Relaxed structures from a DFT study of the aqueous cleavage of the Ge-O bond of Ge(OH)3-OSiH3 (a cluster model of SiGe's oxide) by HF; 2 further explicit waters

They can include metastable forms and fragments. Learned potentials proposed many of the starting structures.

The reactants' complex (1 F, 1 Ge, 11 H, 6 O and 1 Si atoms, singlet), relaxed in B3LYP-D4 in a continuum of water:
20
pbc="F F F"
O 0.812 -0.9 1.734
Ge 1.303 -0.725 0.053
O 2.304 0.685 -0.307
O 2.234 -2.195 -0.262
O -0.156 -0.66 -0.981
Si -0.885 -1.719 -2.034
F 0.772 2.967 -0.365
O -1.151 0.88 2.504
O -1.27 1.74 -0.085
H 0.114 -0.258 2.014
H 1.795 1.528 -0.332
H 2.775 -2.139 -1.067
H 0.026 -2.029 -3.162
H -2.104 -1.044 -2.532
H -1.245 -2.975 -1.334
H -0.133 2.47 -0.239
H -0.87 1.526 3.172
H -1.944 0.459 2.874
H -1.322 1.502 0.875
H -1.056 0.887 -0.525

The products' complex (1 F, 1 Ge, 11 H, 6 O and 1 Si atoms, singlet), relaxed in B3LYP-D4 in a continuum of water:
20
pbc="F F F"
O -1.601 -1.649 0.771
Ge -0.766 -2.133 -0.703
O 0.975 -2.347 -0.513
O -1.232 -1.219 -2.139
O 1.85 0.235 -0.252
Si 2.271 0.843 1.235
F -1.339 -3.764 -1.008
O -0.357 1.271 -1.39
O -1.74 1.086 0.96
H -1.676 -0.664 0.854
H 1.409 -1.46 -0.414
H -0.962 -0.272 -2.037
H 1.09 0.902 2.135
H 3.285 -0.083 1.786
H 2.843 2.207 1.108
H -2.631 1.454 1.075
H -0.371 2.117 -1.864
H 1.1 0.679 -0.733
H -0.92 1.385 -0.587
H -1.227 1.414 1.717

An intermediate (1 F, 1 Ge, 11 H, 6 O and 1 Si atoms, singlet), relaxed in B3LYP-D4 in a continuum of water:
20
pbc="F F F"
O -0.445 -1.343 1.212
Ge 0.901 -0.162 1.034
O 1.477 -1.151 -0.614
O 2.536 -0.526 1.647
O 0.62 1.215 -0.055
Si -0.166 2.651 0.174
F 0.41 0.773 2.544
O -0.222 -1.063 -2.535
O -2.306 -0.973 -0.821
H -0.905 -1.189 2.054
H 0.818 -1.117 -1.402
H 2.633 -0.184 2.55
H 0.595 3.547 1.078
H -1.525 2.437 0.728
H -0.274 3.284 -1.162
H -1.723 -1.155 -0.047
H -0.155 -0.228 -3.025
H -1.071 -1.004 -2.021
H -2.911 -1.728 -0.87
H 1.712 -2.083 -0.472

An intermediate (1 F, 1 Ge, 11 H, 6 O and 1 Si atoms, singlet), relaxed in B3LYP-D4 in a continuum of water:
20
pbc="F F F"
O 0.696 1.304 0.974
Ge 1.23 0.298 -0.44
O 0.409 0.541 -2.021
O 2.527 -0.93 -0.215
O -0.068 -1.02 0.001
Si 0.149 -2.483 0.744
F 2.512 1.6 -0.868
O -2.382 -0.148 -0.295
O -1.912 1.98 0.928
H 1.261 2.091 1.038
H 0.865 1.237 -2.518
H 3.398 -0.524 -0.349
H -1.207 -2.993 1.066
H 0.924 -2.346 2.001
H 0.825 -3.457 -0.147
H -0.927 1.835 0.981
H -1.411 -0.568 -0.218
H -2.57 0.003 -1.238
H -2.287 0.793 0.175
H -2.032 2.786 0.401

An intermediate (1 F, 1 Ge, 11 H, 6 O and 1 Si atoms, singlet), relaxed in B3LYP-D4 in a continuum of water:
20
pbc="F F F"
O 0.712 1.328 0.977
Ge 1.281 0.384 -0.446
O 0.403 0.566 -1.992
O 2.448 -0.948 -0.197
O -0.089 -0.996 0.031
Si 0.149 -2.521 0.718
F 2.578 1.619 -0.875
O -2.45 -0.217 -0.26
O -1.927 2.126 0.923
H 1.271 2.115 1.091
H 0.827 1.252 -2.533
H 3.362 -0.634 -0.285
H -1.213 -3.011 1.031
H 0.946 -2.388 1.954
H 0.806 -3.419 -0.252
H -0.962 1.921 0.957
H -1.085 -0.685 -0.12
H -2.665 -0.104 -1.199
H -2.39 0.704 0.119
H -2.001 2.909 0.357
